Computed values

Crystal	System	Theory	Remark	Co 2p3/2 BE (vs. EF, one-point calibration to experiment) [eV]
adsorbate-free Co (0001) facet	surface Co atom (bonded to 9 Co, and to Cl of the adsorbate; 0.1 Å above the adsorbate-free surface's top heavy atom; one of 4 alike) beside intact adsorbed HfCl4, coverage 1.19 × 10¹⁴ cm⁻²	PBEsol ΔSCF on r2SCAN+rVV10 geometries	its lab check passed, but had no case like this; its calibration, in a metal, may not carry over; about the mean of a spin-split line	778.14
CoSi2(111) without adsorbates, its outer trilayer consisting of one Co plane between two Si planes	surface Co atom (bonded to 7 Si, and to I of the adsorbate; 0.5 Å below the adsorbate-free surface's top heavy atom; one of 2 alike) beside reacted SiH2I2 (split into SiH2 (on Co and Si) and 2 × I (on Co and Si)), coverage 0.91 × 10¹⁴ cm⁻²	PBEsol ΔSCF on r2SCAN+rVV10 geometries	its lab check passed, but had no case like this; its calibration, in a metal, may not carry over; other products may be lower	778.42